Compound	Space group	Functional	Result
K2SnO2 (potassium tin oxide)	P212121	DFT (r2SCAN)	EFG tensor eigenvalue V_zz for Sn -24.0 ×10²¹ V/m²; Sn-site field-gradient asymmetry parameter 0.43
ScSi3 (scandium silicide)	Cmcm	DFT (r2SCAN)	EFG tensor eigenvalue V_zz for Sc -0.77 ×10²¹ V/m²; Sc-site field-gradient asymmetry parameter 0.34; magnitude of C_Q(Sc) 4.09 MHz; highest NQR transition frequency for Sc 0.867 MHz
Zr4InSnN2 (zirconium indium tin nitride)	P-6m2	DFT (r2SCAN)	EFG tensor eigenvalue V_zz for N -0.07 ×10²¹ V/m²; N-site field-gradient asymmetry parameter 0.00; magnitude of C_Q(N) 0.033 MHz; highest NQR transition frequency for N 0.024 MHz
Y8CP3S4	R-3m	DFT (r2SCAN)	EFG tensor eigenvalue V_zz for C 0.25 ×10²¹ V/m²; C-site field-gradient asymmetry parameter 0.00; EFG tensor eigenvalue V_zz for P 0.51 ×10²¹ V/m²; P-site field-gradient asymmetry parameter 0.44
intermetallic La2NiPd3Al2	P3m1	DFT (r2SCAN)	EFG tensor eigenvalue V_zz for Ni 4.36 ×10²¹ V/m²; Ni-site field-gradient asymmetry parameter 0.00; magnitude of C_Q(Ni) 17.1 MHz; highest NQR transition frequency for Ni 8.53 MHz
Y6SbTe2Se3	C2/m	r²SCAN+rVV10	EFG tensor eigenvalue V_zz for Sb 0.52 ×10²¹ V/m²; Sb-site field-gradient asymmetry parameter 0.18; magnitude of C_Q(Sb) 6.80 MHz; highest NQR transition frequency for Sb 2.03 MHz; EFG tensor eigenvalue V_zz for Te 4.40 ×10²¹ V/m²; Te-site field-gradient asymmetry parameter 0.07
Y2Rh4In3	Cmce	DFT (r2SCAN)	EFG tensor eigenvalue V_zz for Y 6.90 ×10²¹ V/m²; Y-site field-gradient asymmetry parameter 0.01
RbCu3S2	C2/m	DFT (r2SCAN)	EFG tensor eigenvalue V_zz for Rb -4.85 ×10²¹ V/m²; Rb-site field-gradient asymmetry parameter 0.02; magnitude of C_Q(Rb) 15.7 MHz; highest NQR transition frequency for Rb 7.83 MHz